Calculated properties

Formula & Space group & Case & Method & Remark & Unstable stacking fault energy γ$_{usf}$ with relaxation only normal to the slip plane [mJ/m²] \\
\hline
SiC & P63mc & slip by 1/3[2-1-10] on (0001), in the shuffle set & PBEsol on r²SCAN geometries & not checked against measurements & 3851 \\